Computed values

Crystal, Symmetry, Functional, Remark, Enthalpy of mixing ΔH_mix from the Fm-3m end members NiSn2 and NiIn2 [meV per atom]
Ni4In5Sn3, P-43m, r2SCAN, doubtful, -28.65